Simulation summary

At the PET-MAD-S 1.6 (machine-learned potential) level, CuAl2-type AgIn2(101) surface (d_slab = 4.5 Å) shows a surface energy σ of 0.61 J/m². At the revPBE level, CaAl2PbSi(11-20) surface (P3m1) (d_slab = 8.7 Å) (remark: doubtful: it includes the strain energy of another functional's geometry) shows a surface energy σ of 0.50 J/m². At the DFT-PBEsol level, WSn2(0001) surface (P6222) (d_slab = 10.0 Å) (remark: doubtful: it includes the strain energy of another functional's geometry) shows a surface energy σ of 1.15 J/m². At the EAM (force field) level, TiTaWMo(010) surface (Cmm2) (d_slab = 4.5 Å) shows a surface energy σ of 2.00 J/m².